First-principles data

An O interstitial paired with a Ge-on-Si substitution in α-quartz silicon(IV) oxide (charge +2, spin 1, about C1 symmetry, nucleus: O with 2 Si at 1.57 to 1.65 Å, 3.32 Å from the atom with the most spin) was studied in PBEsol on HSE06 geometries, where its isotropic ¹⁷O hyperfine coupling a equals -4.35 MHz, its axial ¹⁷O hyperfine coupling b (A∥ = a + 2b) equals -2.06 MHz, its quadrupole coupling eQVzz/h of ¹⁷O equals -4.72 MHz and its net spin on the atom (in its Voronoi cell) equals 0.024 electrons.

A Co-on-Hf substitution in monoclinic hafnium(IV) oxide [#14] (charge 0, spin 5/2, about C1 symmetry, nucleus: O with 1 Co at 2.11 Å and 3 Hf at 2.14 to 2.26 Å, 2.11 Å from the atom with the most spin) was studied in r2SCAN on HSE06 geometries (remark: a lower, rearranged state exists; in a test radical the isotropic part was over 25% off the all-electron value), where its isotropic ¹⁷O hyperfine coupling a equals -10.3 MHz and its axial ¹⁷O hyperfine coupling b (A∥ = a + 2b) equals -3.59 MHz.